Computed values

crystal, space group, system, theory, remark, "spectral width of the emission at T = 300 K (h⁺ capture, initial q = -1) [eV]"
alpha-quartz O2Si, "P3_221, No. 154", Pb substitutional on Si, HSE06, a charge may not be stable, 0.82
4H-SiC, P63mc, "Be on C's site, on the 2a site with 4 Si neighbours at a mean 1.89 Å", HSE06, -, 0.45